First-principles data

crystal & system & method & remark & result \\
\hline
amorphous TiO$_2$ with 4.1 OH per 100 Å² of surface & reaction O-H* + Ru(tmm)(CO)3 → O-Ru(CO)3(tmm·H)* (Ru(tmm)(CO)3 = tricarbonyl(trimethylenemethane)ruthenium) at a full inhibitor layer of 3-hexyne (bound by hexyne + H* → C6H11*; 2.7 per nm²), less one molecule per cell,, lateral cell area: 1.46 nm² & r2SCAN+rVV10 & not checked against measurements; one patch of a glass that a learned potential made & transition-state energy relative to the separated reactants 0.49 eV; activation energy from the adsorbed state 1.20 eV; E$_{TS}$(inhibited) − E$_{TS}$(uninhibited), each at its best site 0.20 eV; reaction energy with the products still adsorbed, referenced to the separated reactants -0.75 eV \\
amorphous Al$_2$O$_3$ with 7.2 OH per 100 Å² of surface & reaction [C2H3O2]* + WCl5 → Cl* + [C2H3O2]WCl4* at a full inhibitor layer of acetic acid (bound by AcOH + OH* → C2H3O2* + H2O; 5.4 per nm²), less one molecule per cell,, lateral cell area: 1.11 nm² & optB88-vdW//r2SCAN+rVV10 & not checked against measurements; from a constrained structure, not a true saddle; one patch of a glass that a learned potential made; the reference layer relaxed to a lower form; the slab has a lower form & transition-state energy relative to the separated reactants 0.08 eV; activation energy from the adsorbed state 1.79 eV \\
amorphous SiO$_2$ with 4.1 OH per 100 Å² of surface & reaction Ru(PhEt)(Et-chd) → Ru(PhEt)* + Et-chd (Ru(PhEt)(Et-chd) = (1-ethyl-1,4-cyclohexadiene)(ethylbenzene)ruthenium) at a full inhibitor layer of (dimethylamino)trimethylsilane (bound by SiMe3(NMe2) + H* → SiC3H9* + C2H7N; 2.8 per nm²), lateral cell area: 1.45 nm² & optB88-vdW//r2SCAN+rVV10 & not checked against measurements; a higher saddle may lie on the way; from a constrained structure, not a true saddle; one patch of a glass that a learned potential made; the constraint may raise the top; the slab has a lower form; the top is only rough & transition-state energy relative to the separated reactants 3.16 eV; E$_{TS}$(inhibited) − E$_{TS}$(uninhibited), each at its best site 3.19 eV \\
bare W(110) & reaction MoO2Cl2 → MoO2Cl2* (between the inhibitors) at a full inhibitor layer of pyridine (bound by pyridine → C5H4N* + ½ H2; 4.7 per nm²), 1.48 nm² cell & optB88-vdW//r2SCAN+rVV10 & not checked against measurements; the inhibitors move aside, over an unknown barrier; the top may be a constrained point on the way into the layer & transition-state energy relative to the separated reactants -0.33 eV \\
GeO$_2$ in the amorphous state & reaction Ge-O + H2 → Ge-H + H-O of one molecule with one Ge-O bond, one representative site, d(Ge–O) = 1.75 Å, ∠Ge–O–Ge = 132°, attacked Ge bound to 4 O, leaving O to 2 Ge & PBE0-D3(BJ) on r2SCAN+rVV10 geometries & barely checked against measurements; a learned potential made the glass; probably about 0.2 eV too low, to judge by coupled cluster on molecules; reducing the cations instead may be far more favourable & barrier height ΔE‡ relative to the infinitely separated molecule and glass 2.03 eV; barrier height from the molecule's lowest-energy configuration adjacent to the bond 2.13 eV \\
pristine Mo(110) & reaction [C4H9S]* + Mo(C6H6)2 → [C4H9S]Mo(C6H6)* + C6H6 at a full inhibitor layer of butanethiol (bound by BuSH → C4H9S* + ½ H2; 5.9 per nm²), less one molecule per cell,, lateral cell area: 1.54 nm² & rev-vdW-DF2//r2SCAN+rVV10 & not checked against measurements; a structure isn't fully relaxed; from a constrained structure, not a true saddle; its electronic state is in doubt & transition-state energy relative to the separated reactants 5.06 eV \\
clean TiN (100) facet & reaction Mo(NtBu)2(NMe2)2 → Mo(NtBu)2(NMe2)* + NMe2* (Mo(NtBu)2(NMe2)2 = bis(tert-butylimido)bis(dimethylamido)molybdenum) at a full inhibitor layer of acetylacetone (enol) (bound by Hacac → C5H7O2* + ½ H2; 3.4 per nm²), less one molecule per cell,, lateral cell area: 1.78 nm² & rev-vdW-DF2//r2SCAN+rVV10 & not checked against measurements; an unconfirmed saddle & transition-state energy relative to the separated reactants 1.95 eV; activation energy from the adsorbed state 2.51 eV; E$_{TS}$(inhibited) − E$_{TS}$(uninhibited), each at its best site 4.13 eV \\
hydrogen-free a-SiOC containing 9 at.% carbon (Si$_{42}$C$_{10}$O$_{64}$ cell) & reaction Si-O + H2O → Si-OH + H-O of one molecule with one Si-O bond, one bond selected for low E$_{TS}$, r = 1.67 Å, CN(attacked Si) = 4 O, CN(leaving O) = 2 Si, θ(Si–O–Si) = 133° & r2SCAN+rVV10 & barely checked against measurements; the glass is a bond-switching model; probably about 0.2 eV too low, to judge by coupled cluster on molecules & barrier height ΔE‡ relative to the infinitely separated molecule and glass -0.16 eV \\
pristine Cu(111) & reaction Hf(NMe2)4 → C8H23HfN4* + H* (by C-H scission; Hf(NMe2)4 = tetrakis(dimethylamido)hafnium) at a full inhibitor layer of pivalic acid (bound by tBuCOOH → C5H9O2* + ½ H2; 3.4 per nm²), lateral cell area: 1.48 nm² & optB88-vdW//r2SCAN+rVV10 & not checked against measurements; the inhibitors move aside, over an unknown barrier & transition-state energy relative to the separated reactants 0.94 eV; activation energy from the adsorbed state 1.73 eV \\
Zn$_2$SiO$_4$ in the amorphous state & reaction Si-O + H2O → Si-OH + H-O of one molecule with one Si-O bond, avg. over 3 typical bond sites & r2SCAN+rVV10 & barely checked against measurements; a learned potential made the glass; probably about 0.2 eV too low, to judge by coupled cluster on molecules; the search is unsure in glasses with a metal; at some sites the attacked bond doesn't fully break; at some sites it includes a lasting rearrangement of the glass & barrier height ΔE‡ relative to the infinitely separated molecule and glass 1.19 eV \\
amorphous HfO2 with 6.7 OH per nm² & reaction O-H* + Hf(OtBu)4 → O-Hf(OtBu)3* + tBuOH (Hf(OtBu)4 = tetrakis(tert-butoxo)hafnium) at a full inhibitor layer of (dimethylamino)trimethylsilane (bound by SiMe3(NMe2) + H* → SiC3H9* + C2H7N; 2.5 per nm²), 1.19 nm² cell & rev-vdW-DF2//r2SCAN+rVV10 & not checked against measurements; a surface atom is drawn up, over an unknown barrier; one patch of a glass that a learned potential made; the top may be a constrained point on the way into the layer & transition-state energy relative to the separated reactants 0.61 eV; E$_{TS}$(inhibited) − E$_{TS}$(uninhibited), each at its best site 2.12 eV \\
organosilicate glass (SiCOH) with one methyl group to three Si (modelled as Si30C10O55H30) & reaction Si-O + H2O → Si-OH + H-O of one molecule with one Si-O bond, lowest found in a search over such bonds & PBE0-D3(BJ) on r2SCAN+rVV10 geometries & barely checked against measurements; the glass is a bond-switching model; probably about 0.2 eV too low, to judge by coupled cluster on molecules & barrier height ΔE‡ relative to the infinitely separated molecule and glass 0.59 eV \\
amorphous Si3N4 with 4.3 NH2 and 4.3 NH per nm² & reaction Ru(dmbd)(CO)3 → RuC9H10O3(NH2)* (in which the surface's Si-N bond parts, with what it took from the surface in brackets; Ru(dmbd)(CO)3 = tricarbonyl(2,3-dimethylbutadiene)ruthenium) at a full inhibitor layer of acetic acid (bound by AcOH + NH2* → C2H3O2* + NH3; 4.3 per nm²), less one molecule per cell,, 1.16 nm² cell & optB88-vdW//r2SCAN+rVV10 & not checked against measurements; an unconfirmed saddle; its edge-sharing tetrahedra may be unusually reactive; one patch of a glass that a learned potential made; the slab has a lower form & transition-state energy relative to the separated reactants 0.79 eV; activation energy from the adsorbed state 1.75 eV; E$_{TS}$(inhibited) − E$_{TS}$(uninhibited), each at its best site -0.06 eV \\
hydroxylated m-ZrO$_2$($\bar{1}$11) surface (4.5 bridging OH/nm²) & reaction Ru(tmm)(CO)3 → Ru(tmm)(CO)2* + CO (Ru(tmm)(CO)3 = tricarbonyl(trimethylenemethane)ruthenium) at a full inhibitor layer of trimethoxy(propyl)silane (bound by Si(nPr)(OMe)3 + H* → SiC5H13O2* + CH4O; 2.3 per nm²), less one molecule per cell,, lateral cell area: 1.33 nm² & r2SCAN+rVV10 & not checked against measurements & transition-state energy relative to the separated reactants 0.83 eV; activation energy from the adsorbed state 1.93 eV; E$_{TS}$(inhibited) − E$_{TS}$(uninhibited), each at its best site 0.13 eV; reaction energy with the products still adsorbed, referenced to the separated reactants 0.74 eV; ΔE, separated reactants → separated products 0.75 eV \\
pristine Ru(0001) & reaction [CHO2]* + HfCl4 → Cl* + [CHO2]HfCl3* at a full inhibitor layer of HCOOH (bound by HCOOH → CHO2* + ½ H2; 7.6 per nm²), lateral cell area: 1.57 nm² & optB88-vdW//r2SCAN+rVV10 & not checked against measurements; the top may be a constrained point on the way into the layer & transition-state energy relative to the separated reactants -0.47 eV \\
amorphous Ta$_2$O$_5$ with 4.7 OH per 100 Å² of surface & reaction [C4H12NSi]* + Ru(tmm)(CO)3 → [C4H12NSi]Ru(tmm)(CO)2* + CO (Ru(tmm)(CO)3 = tricarbonyl(trimethylenemethane)ruthenium) at a full inhibitor layer of bis(dimethylamino)dimethylsilane (bound by SiMe2(NMe2)2 + H* → SiC4H12N* + C2H7N; 3.1 per nm²), lateral cell area: 1.27 nm² & optB88-vdW//r2SCAN+rVV10 & not checked against measurements; an unconfirmed saddle; one patch of a glass that a learned potential made; the slab has a lower form & transition-state energy relative to the separated reactants 1.15 eV; activation energy from the adsorbed state 1.73 eV \\
hydrogenated amorphous silicon, with 10% H (modelled as H12Si108) & reaction Si-Si + H2 → Si-H + H-Si of one molecule with one Si-Si bond, lowest found in a search over such bonds & PBE0-D3(BJ) on r2SCAN+rVV10 geometries & barely checked against measurements; a learned potential made the glass; some cells of the glass have a lower form; probably about 0.2 eV too low, to judge by coupled cluster on molecules & barrier height ΔE‡ relative to the infinitely separated molecule and glass 0.88 eV \\
boron-doped amorphous silica (4 B per 15 Si, Si$_{30}$B$_8$O$_{72}$ supercell) & reaction B-O + H2O → B-OH + H-O of one molecule with one B-O bond, one typical site, d(B–O) = 1.37 Å, ∠B–O–Si = 130°, attacked B coordination 3 O, leaving O coordination 1 B + 1 Si & PBE0-D3(BJ) on r2SCAN+rVV10 geometries & barely checked against measurements; the glass is a bond-switching model; probably about 0.2 eV too low, to judge by coupled cluster on molecules & barrier height ΔE‡ relative to the infinitely separated molecule and glass 0.87 eV \\
amorphous Si$_2$N$_2$O substrate exposing 1.7 NH$_2$, 3.4 OH and 3.4 NH sites per square nanometer & reaction O-H* + MoF6 → O-MoF5* + HF, lateral cell area: 1.18 nm² & optB88-vdW//r2SCAN+rVV10 & r2SCAN+rVV10 missed its lab check on barriers; its edge-sharing tetrahedra may be unusually reactive; one patch of a glass that a learned potential made; the slab has a lower form & transition-state energy relative to the separated reactants -0.41 eV \\
H-terminated Si(100)-(2×1), one H per surface dimer atom & reaction Si-H* + MoOF4 → Si-(MoOF4·H)*, lateral cell area: 1.18 nm² & optB88-vdW//r2SCAN+rVV10 & r2SCAN+rVV10 missed its lab check on barriers & transition-state energy relative to the separated reactants 0.54 eV \\
amorphous hydrogenated silicon-rich nitride (SiN:H) with 13 atomic percent hydrogen (simulation cell Si$_{52}$N$_{56}$H$_{16}$) & reaction Si-N + HF → Si-F + H-N of one molecule with one Si-N bond, avg. over 3 typical bond sites & PBE0-D3(BJ) on r2SCAN+rVV10 geometries & barely checked against measurements; the glass is a bond-switching model; probably about 0.2 eV too low, to judge by coupled cluster on molecules; many such bonds gave no path; at some sites the attacked bond doesn't fully break; at some sites a higher saddle may lie on the way & barrier height ΔE‡ relative to the infinitely separated molecule and glass 0.99 eV; barrier height from the molecule's lowest-energy configuration adjacent to the bond 1.32 eV \\
Cu2O(100) with 5.6 bridging OH per nm² (a model of copper's native oxide) & reaction O-[C4H12NSi]* + MoCl5 → O-MoCl4* + [C4H12NSi]Cl at a full inhibitor layer of bis(dimethylamino)dimethylsilane (bound by SiMe2(NMe2)2 + H* → SiC4H12N* + C2H7N; 1.4 per nm²), less one molecule per cell,, 1.43 nm² cell & optB88-vdW//r2SCAN+rVV10 & not checked against measurements & transition-state energy relative to the separated reactants 0.36 eV; activation energy from the adsorbed state 2.84 eV; reaction energy with the products still adsorbed, referenced to the separated reactants -1.04 eV; ΔE, separated reactants → separated products -1.15 eV \\
borophosphosilicate glass (Si$_{28}$B$_6$P$_4$O$_{75}$, B:P:Si = 3:2:14) & reaction P=O + NH3 → P(NH2)-OH of one molecule with one P=O bond, at one 1.46 Å bond picked for a low product, with the attacked P bonded to 4 O, and the double bond's O to 1 P & r2SCAN on r2SCAN+rVV10 geometries & barely checked against measurements; the glass is a bond-switching model; probably about 0.2 eV too low, to judge by coupled cluster on molecules & barrier height ΔE‡ relative to the infinitely separated molecule and glass 2.22 eV \\
a-SiOCN containing 11 at.% H (Si$_{40}$O$_{40}$N$_{18}$C$_{10}$H$_{14}$ cell) & reaction Si-N + NH3 → Si-NH2 + H-N of one molecule with one Si-N bond, for cleavage of one typical 1.73 Å bond between the Si under attack (bound to 2 O, 1 N, 1 C) and the departing N (bound to 3 Si, at 116° and 118° to that bond) & PBE0-D3(BJ) on r2SCAN+rVV10 geometries & barely checked against measurements; the glass is a bond-switching model; probably about 0.2 eV too low, to judge by coupled cluster on molecules; the attacked bond doesn't fully break; a higher saddle may lie on the way & barrier height ΔE‡ relative to the infinitely separated molecule and glass 2.17 eV; barrier height from the molecule's lowest-energy configuration adjacent to the bond 2.80 eV \\